With r2SCAN+U, we obtain for Zn4Cr3P8O28Se (space group P1, no. 1) a volume of 12 Å³ per atom.

With r2SCAN+rVV10, we obtain for CsDy5S8 (space group C2/m) a volume of 27 Å³ per atom.

Calculations on MnFeCo2 (space group P4/mmm) with OFR2 yield a formation enthalpy of -0.1 eV atom⁻¹.

With DFT (r2SCAN), we obtain for a neutral O vacancy defect (VO) in PbTi3O7 (space group P21/m, no. 11) a change in net magnetic moment per vacancy of 0.00 μ_B.

With DFT (r2SCAN), we obtain for BaPdGe3 (space group I4mm, no. 107) a density of 7.03 g cm⁻³, a formation energy ΔEcp relative to the most competing phases of -37 meV/atom, a cohesive energy Ec of 4.14 eV atom⁻¹ and a density of states at the Fermi energy of 0.35 per eV per atom.

With DFT (r2SCAN), we obtain for TmFe4Si2 (space group Pnnm) a volume of 14 Å³ per atom.

Calculations on interstitial B in Ni2Si (space group Pnma) with DFT (r2SCAN) yield an interstitial boron binding energy of -1.91 eV, a volume occupied by a single inserted B atom of 10.6 Å³ and a M_tot(host cell + one B atom) − M_tot(host cell) of 0.00 μ_B.

Calculations on Nb5N6 (space group P63/mcm, no. 193) with DFT (r2SCAN) yield a theoretical energy band gap of 0.0 eV.